[r2SCAN] Zn3Al24O40 (Cm) (remark: the magnetic order is undecided): maximum local moment m_max = 0.61 Bohr magnetons, μ_0M_s = 0.04 T, magnitude of the spin polarization at the Fermi level = 66 %, energy of the lowest non-ferromagnetic order relative to the ferromagnetic state = 0.0 meV per magnetic atom
[r²SCAN+rVV10] SiS2 (P2_1/c): net magnetic moment μ = 0.00 μB/atom
[r2SCAN] Lu2Ir3Si5 (Ibam): logarithmic average phonon frequency ω_log in r2SCAN = 15.2 meV, r2SCAN London penetration depth λ_L in the clean limit = 94 nm, r2SCAN superconducting coherence length in the clean limit = 192 nm, superconducting gap variation over the Fermi surface (r2SCAN) = 22 %, r2SCAN product λ⟨ω²⟩ of EPC constant and mean square phonon frequency = 285 meV²
[r²SCAN+rVV10 with the gap of HSE06, with independent particles] Ba5Hf4S13 (I4/mmm): max. principal optical refractive index extrapolated to zero photon energy = 2.65, single-oscillator energy E_0 = 4.6 eV
[r2SCAN] pyrochlore Bi2Sn2O7, (110) surface (remark: may be polar): surface energy = 1.19 J/m2
[r2SCAN] Ti4GaN2 (Cmcm), (023) surface: surface energy = 2.12 J/m2
[linear response in r²SCAN] SrCa3Cu (P21/m): total EPC strength = 0.18
[r²SCAN+rVV10] MgCd4Te5 (I-4m2): net magnetic moment μ = 0.00 μB/atom
[r2SCAN] Y2Ge3 (Immm), (011) surface: surface energy = 0.83 J/m2
[r2SCAN] Hf5O2 (C2/c), (22-1) surface: surface energy = 1.95 J/m2
[HSE06] BiGa2S4 (P4/nnc): lattice thermal conductivity κ_a at room temperature (Boltzmann transport, HSE06 hybrid functional) = 2.89 W m-1 K-1, κ_lat along the b axis at room temperature from the phonon Boltzmann equation in HSE06 = 2.89 W m-1 K-1, c-axis κ_l at room temperature obtained by solving the BTE at the HSE06 level = 6.54 W m-1 K-1, phonon MFP at 50% of cumulative κ_L at room temperature from the HSE06 Boltzmann transport equation = 49.2 nm, isotropic average of κ_l at room temperature in the absence of isotopic disorder (HSE06 Boltzmann transport calculation) = 4.17 W m-1 K-1, four-phonon scattering fraction for heat-carrying phonons at room temperature (BTE, HSE06) = 8.1 %
[r²SCAN+U, with HSE06's ε∞] MgNiSi2O6 (C2/c): static ε_r = 7.3
[r2SCAN] ZrSnSi (C2/c): formation energy = -0.36 eV per atom
[r²SCAN with the gap of HSE06, with independent particles] Bi2O2Te (I4/mmm): k (film, λ = 365 nm) = 2.23, refractive index n of the film at 365 nm = 3.77
[r²SCAN+rVV10] Ag2CdSnSeS3 (Cm): calculated density = 5.18 g/cm³, energy above the lowest-energy combination of other phases = 23 meV/atom, atomization energy per atom = 3.30 eV per atom
[r2SCAN] La11Ir4In9 (Cmmm): shear modulus μ = 28 GPa, modulus of elasticity = 73 GPa
[r²SCAN+U] BaCo2(PO4)2 (P-3): calculated density = 3.69 g/cm³, energy above the lowest-energy combination of other phases = 24 meV/atom
[PBE0] Ba3La4O9 (R3): calculated minimum vertical gap between the valence and conduction bands = 5.12 eV, calculated E_g (with SOC) = 5.07 eV, calculated density = 5.87 g/cm³, energy above the lowest-energy combination of other phases = 46 meV/atom
[Ziman's formula (on r²SCAN's electron-phonon coupling, with PBEsol's spin-orbit correction)] TaV2C (Cmcm): phonon-limited temperature coefficient of resistivity α (300 K) = 0.428 % per K
[r2SCAN] MnP-type PdSi, (012) surface: work function = 4.64 eV
[r2SCAN] Mn3AlC (Pm-3m): calculated density = 5.45 g/cm³, energy above the lowest-energy combination of other phases = -8 meV/atom, atomization energy per atom = 4.36 eV per atom, total density of states (TDOS) at E_F = 0.51 per eV per atom
[HSEsol] wurtzite ZnTe (P63mc): static ε_r = 9.6 [experiment: ZnTe (zincblende, F-43m): static permittivity = 10.4]
[r2SCAN] La2Au3Al4Ge (P-4m2): calculated E_g = 0.00 eV
[r²SCAN+rVV10] LiBC (P6_3/mmc): net magnetic moment μ = 0.00 μB/atom